Simulation summary

compound, theory, remark, thermodynamic threshold (T = 0 K) [eV]
gas-phase dissociative ionization e⁻ + AlMe(OEt) → Al(OEt)⁺ + CH3 + 2 e⁻, r2SCAN-D4//ωB97X-D3(BJ), not checked against measurements, 9.88
gas-phase dissociative electron attachment e⁻ + FeCpCl(CO) → FeCpCl⁻ + CO, PBE0-D3(BJ)//ωB97X-D3(BJ), not checked against measurements; a ground state's spin is unsure, -0.71
In(NH2)2 + Cl⁺ + 2e⁻ channel in the electron ionization of gas-phase InCl(NH2)2, PBE0-D3(BJ)//ωB97X-D3(BJ), not checked against measurements, 16.95
gas-phase ion-pair formation e⁻ + HfCl(NMe2)2 → Hf(NMe2)2⁺ + Cl⁻ + e⁻, B2GP-PLYP-D3(BJ)//ωB97X-D3(BJ), not checked against measurements, 7.42
the gas-phase dissociative ionization e⁻ + ZrO(OH) → ZrO⁺ + OH + 2 e⁻, CCSD(T)//ωB97X-D3(BJ), not checked against measurements, 12.00
gas-phase As(OH)⁺ production via e⁻ + As(OH)2 → As(OH)⁺ + OH + 2e⁻, CCSD(T)//ωB97X-D3(BJ), not checked against measurements, 11.93
gas-phase dissociative electron attachment e⁻ + SnEt2 → SnEt⁻ + C2H5, CCSD(T)//ωB97X-D3(BJ), not checked against measurements, 1.22
gas-phase dissociative electron attachment e⁻ + Nb(NtBu)F → Nb(NtBu) + F⁻, B2GP-PLYP-D3(BJ)//ωB97X-D3(BJ), not checked against measurements, 2.68